Calculated properties

compound	symmetry	system	functional	remark	result
ordered Hf<sub>0.5</sub>Zr<sub>0.5</sub>IrCoPb	P-4m2	-	HSE06	doubtful: it relaxed to a cell whose proportions differ from the given one's by over 8%	volume 17 A^3/atom
CoSb<sub>2</sub>W	P6<sub>3</sub>/mmc	-	PBEsol	-	G<sub>VRH</sub> 78.70 GPa; polycrystalline Young's modulus (Hill) 202.8 GPa; elastic tensor component C<sub>11</sub> 218.8 GPa; elastic tensor component C<sub>12</sub> 108.6 GPa; elastic tensor component C<sub>13</sub> 132.6 GPa; elastic tensor component C<sub>33</sub> 268.2 GPa
Bi<sub>4</sub>Br<sub>2</sub>Ru	I4/m	-	rev-vdW-DF2	-	volume 31 A^3/atom
Cu<sub>2</sub>MgSSe<sub>3</sub>Si	Cm	-	PBEsol	-	lowest optical-branch frequency at the BZ center (negative for an imaginary mode) 57.25 cm^-1
Pt<sub>2</sub>Si	I4/mmm	[110] axis strained uniaxially by -1%	PBEsol	-	density of states N(E) averaged over approximately E<sub>F</sub> ± 0.2 eV 0.242 states/eV per atom; Fermi velocity averaged over the Fermi surface 10.83 10⁵ m/s; energy difference ΔE with respect to the unstrained lattice 1.780 meV per atom; longitudinal stress in uniaxial tension (+) or compression (−) -3.796 GPa
F<sub>6</sub>SnZn	R-3	-	RPA@r2SCAN	doubtful: it includes the strain energy of another functional's geometry	ΔH<sub>f</sub> -2.6 eV per atom
Zn3CdGa2N2O4	P1	+1.5% uniaxial strain along [100]	DD-r2SCANH	-	theoretical direct band gap 2.330 eV
GeHfIrLi	F-43m	-	HSE06	-	volume 15 A^3/atom
BPd<sub>2</sub>	I4/mcm	-	revTPSS	-	density of states N(E) averaged over approximately E<sub>F</sub> ± 0.4 eV 0.387 states/eV per atom
In<sub>3</sub>ScSe<sub>4</sub>Te<sub>2</sub>	Cm	using the ScSb<sub>3</sub>Se<sub>4</sub>Te<sub>2</sub> cell parameters	r2SCAN+D3(BJ)	doubtful	average electron effective mass 0.13 m₀
NbPV<sub>2</sub>	Cmcm	(001)-plane biaxial strain: -3%, cell clamped out of plane	r2SCAN	doubtful	energy difference ΔE with respect to the unstrained lattice 43.01 meV per atom
Ga<sub>2</sub>InSe<sub>2</sub>Te	P3m1	ε<sub>biax</sub> = +2% in the (0001) plane	rev-vdW-DF2	-	energy difference ΔE with respect to the unstrained lattice 5.365 meV per atom; half-trace of the in-plane stress tensor (compression negative) 1.512 GPa
Zr3TiHf2Ge4	Amm2	-	PET-MAD-S 1.6 (machine-learned potential)	without LO-TO splitting	highest phonon wavenumber at q = 0 (without LO–TO splitting) 251 cm^-1
NaBiTi2O6	R3	-	PBEsol+U	doubtful	average electron effective mass 1.17 m₀
Cd<sub>4</sub>Y	P2<sub>1</sub>/m	using the YGa<sub>4</sub> cell parameters	r2SCAN	doubtful: a control may not isolate what it is meant to, or may not be quite as described	density of states N(E) averaged over approximately E<sub>F</sub> ± 0.2 eV 0.570 states/eV per atom
Cu<sub>2</sub>HgS<sub>2</sub>SnTe<sub>2</sub>	Fmm2	-	r2SCAN+D3(BJ)	-	ΔH<sub>f</sub> -0.3 eV per atom
Hf<sub>2</sub>NbSe<sub>2</sub>Te<sub>4</sub>	P3m1	-	revTPSS	-	density of states N(E) averaged over approximately E<sub>F</sub> ± 0.2 eV 0.402 states/eV per atom
GeSbTe<sub>3</sub>	R3m	ε<sub>biax</sub> = +1.5% in the (0001) plane	rev-vdW-DF2	doubtful	energy difference ΔE with respect to the unstrained lattice 2.670 meV per atom
AgCu<sub>2</sub>PTe<sub>4</sub>	P1	-	r2SCAN	-	volume 27 A^3/atom
CBr3F	Pnma	at 1.5 GPa	r2SCAN+D3(BJ)	-	theoretical energy band gap 3.6 eV
MoTi<sub>5</sub>	Amm2	-	vdW-DF2	-	density of states N(E) averaged over approximately E<sub>F</sub> ± 0.2 eV 1.576 states/eV per atom
Cd<sub>2</sub>HgSeTe<sub>2</sub>	Imm2	-	PET-MAD-S 1.6 (machine-learned potential)	-	G<sub>VRH</sub> 20.57 GPa; polycrystalline Young's modulus (Hill) 54.18 GPa; isotropic Poisson ratio (VRH) 0.317; speed of sound (longitudinal, polycrystalline) 3.130 km s⁻¹; aggregate shear-wave velocity V<sub>S</sub> 1.619 km s⁻¹; Debye temperature from elastic constants 180.3 K
MnPd	P4/mmm	P = 6 GPa	HSE06	not the ground state	magnetic moment per atom 2.4 μB/atom
HfS<sub>4</sub>Sn	P-3m1	-	r2SCAN+D3(BJ)	-	theoretical energy band gap 1.5 eV